Calculated properties

Task: estimate the r²SCAN result for orthorhombic ordered Si0.5Sn0.5 [C222, #21].
Answer: lattice parameter a 3.060 Å, unit-cell parameter b 7.296 Å, unit-cell parameter c 30.96 Å, ρ 5.643 g/cm^3, ⟨dNN⟩ 2.684 Å and minimum pair distance r_min around Sn sites 2.702 Å

Q: What does r²SCAN give for monoclinic Li2AsPS6 [Cm, #8] (biaxially strained by +1% in the (100) plane)?
A: The largest As–ligand distance in the first coordination shell is 2.265 Å and the out-of-plane strain normal to (100) is -0.365 %.

Q: What does PBE+D3(BJ) give for trigonal ordered HfS0.25Se1.5Te0.25 [P3m1, #156] (uniaxially strained by +1.5% along [1-100]) (remark: doubtful)?
A: The density of electronic states g(E) within roughly 0.4 eV on either side of the Fermi level is 0.132 states/eV per atom.

Task: estimate the rev-vdW-DF2 result for hexagonal FeNbSe4 [P-6m2, #187] (uniaxial ε_[11-20] = +1.5%, ε⊥ = 0).
Answer: calculated energy gap 0.00 eV

Q: What does GGA-PBE give for tetragonal ZrNbCN [P4mm, #99] (P4mm ordering, 17% unlike pairs)?
A: The lattice parameter a is 3.220 Å, the unit-cell parameter c is 18.18 Å, the ρ is 7.407 g/cm^3 and the ⟨dNN⟩ is 2.248 Å.

Task: estimate the GGA-PBEsol result for PbRuP2 [R3m].
Answer: density of electronic states g(E) within roughly 0.2 eV on either side of the Fermi level 0.670 states/eV per atom and ⟨vF⟩ 4.544 10⁵ m/s

Task: estimate the HSE06@PBE result for t-zirconium dioxide (uniaxially strained by +2% along [001]).
Answer: calculated lowest direct band-gap energy E_dir 6.246 eV
When ZrO2 (tetragonal, P42/nmc) is measured, the smallest direct gap is 5.87 eV (film, nanostructure, 5 nm layers in Al2O3 nanolaminate, Al2O3 absorption subtracted, optical transmission and reflection).

Task: estimate the GGA-PBEsol result for orthorhombic K2TiO3 (potassium metatitanate) [Immm, #71].
Answer: calculated energy gap 0.86 eV